First-principles data

gaseous MnCp(C2H4)(CO)2 / PBE0-D3(BJ) / shortest Mn-C bond length (center to ligand) 1.763 Å / longest Mn-C bond length, centre to ligand 2.160 Å / intrinsic atomic orbital (IAO) charge of the central Mn atom 0.65 e / Q_Bader of the central Mn 0.95 e
gaseous MnMe(CO)3⁺, sextet, cation of: tricarbonyl(methyl)manganese / ωB97X-D3(BJ) (remark: a ground state's spin is unsure) / shortest distance from the central manganese atom to a ligand carbon atom 2.018 Å / largest Mn–C separation between centre and ligand 2.343 Å / smallest angle between two Mn–C bonds at the same Mn atom 100 degrees / widest C–Mn–C angle 118 degrees
gaseous MnCp(CO)2(PH3) / PBE0-D3(BJ) / shortest Mn-C bond length (center to ligand) 1.764 Å / longest Mn-C bond length, centre to ligand 2.134 Å / Mn-P internuclear separation (center-ligand) 2.171 Å / intrinsic atomic orbital (IAO) charge of the central Mn atom 0.46 e / Q_Bader of the central Mn 0.82 e